Computed values

SmIrGe (space group Pnma) / PBE (remark: 4f moments left out) / net magnetic moment 0.00 μB per atom
Cr2CaSe4 (space group Imma, No. 74) / r²SCAN / net magnetic moment 0.86 μB per atom
bcc calcium / PBE / net magnetic moment 0.00 μB per atom
K2NiF4-type RuBa2O4 (space group I4/mmm, No. 139) / r²SCAN (remark: the magnetic order is undecided) / net magnetic moment 0.29 μB per atom